Calculated properties

Compound; Space group; System; Method; Remark; Energy of substitution [eV]
rock-salt indium monophosphide; #225; Ti(In) defect, 1 in 16; PET-MAD-S 1.6 (machine-learned potential); -; -1.7
V2GaC; P63/mmc; Nb substituting for Ga, 1 in 8; DFT-PBEsol; -; 0.9
BaCu3O4; #65; Co(Cu) defect (site 2 of 2), 1 in 12; DFT-PBEsol; doubtful; -0.3
AuInSn; P42/mmc; Mg substituting for Sn, 1 in 8; hybrid DFT (HSE06); doubtful; -0.8
hP12-tungsten diboride; #194; Bi(W) defect, 1 in 16; r2SCAN+SOC; doubtful: it includes the strain energy of another functional's geometry; 8.0
YPt2Al3; P-3m1; Sn substituting for Al, 1 in 27; PET-OMat-S (machine-learned potential); -; 1.0
Nb4Cr4CN3; #38; Cl(N) defect (site 2 of 2), 1 in 6; DFT (r2SCAN); -; 4.6
lanthanum aluminum germanide; #194; Hf(La) defect (site 1 of 2), 1 in 12; DFT (r2SCAN); -; 2.5
Y2IrSi2; C2/m; Ni substituting for Si (next to 1 Ir, 1 Si and 7 Y), 1 in 12; DFT (r2SCAN); -; 1.3
TiNbMoAl; #99; Si(Al) defect, 1 in 8; DFT-PBEsol; -; -0.5
thallium hexafluorogermanate; #225; Cl(F) defect, 1 in 24; DFT-PBEsol; -; 2.0
YPd6Ga4; #187; Hg(Ga) defect (9-fold site), 1 in 12; r2SCAN+SOC; doubtful: it includes the strain energy of another functional's geometry; 1.9
chalcopyrite AISe; #122; Co(In) defect, 1 in 8; DFT (r2SCAN); -; 1.6
Hf2CSb; #166; Ge(Sb) defect, 1 in 7; optB88-vdW; doubtful: it includes the strain energy of another functional's geometry; -0.3
copper metagermanate; -; Li(Cu) defect in a sheet, 1 in 6; r2SCAN+rVV10; doubtful: it includes the strain energy of another functional's geometry; -1.8
cubic spinel CuRh2O4; -; N(O) defect, 1 in 16; DFT-PBEsol; doubtful: the cell isn't fully relaxed; 2.0